formula, symmetry, method, CIE 1976 lightness, colour parameter a*, CIE b*, chroma C*
AuScY₂, Imm2, r2SCAN, 76, -3, 0.00, 3
Ge₂Mn₃Sr, P6₃/mmc, r2SCAN, 70, -5, 4, 7
CuTi₃, P4/mmm, r2SCAN, 79, 8, 2, 8
CaRh2In5, Immm, r2SCAN, 82, -1, 13, 13
Ga₂Ni₅Sn, I4/mmm, r2SCAN, 80, -1, 14, 14
CaGe₂MgRh, I4̄m2, r2SCAN, 70, 1, -6, 6
CuHfPd₁₄, P4/mmm, r2SCAN, 83, 3, 6, 6
CuRuY₂, P4/mmm, r2SCAN, 80, -4, 8, 9